Computed values

Q: What does r2SCAN give for an O atom (bonded to 1 Ga and 2 Zn; 3.28 Å from the defect) at an O vacancy holding two H (charge +2; as one H on metal and a hydroxyl; the missing O was bonded to 2 Ga and 1 Zn; nearest metals Zn at 1.7 Å, Ga at 1.8 Å, Ga at 3.0 Å, Ga at 3.1 Å and Ga at 3.6 Å) in amorphous Ga-Zn oxide (Ga:Zn = 1:1) (remark: such values missed their lab check; a learned potential made the glass; includes a lasting rearrangement of the glass)?
A: The quadrupole coupling C_Q of ¹⁷O is 4.11 MHz and the field-gradient asymmetry η is 0.87.